First-principles data

Calculations on monoclinic Ga2Al5N7(100) surface [C2/m, #12] (9.1 Å thick film) with GGA-PBEsol (remark: doubtful: the cells may differ in a second way, such as a distortion that only some of them made, so their differences needn't come from the stated change) yield an ionization potential (IP) of 4.99 eV.
Calculations on orthorhombic ordered Mg0.6Zn0.4(100) surface [Immm, #71] (4.4 Å thick film) with LDA yield a specific surface energy of 0.94 J/m².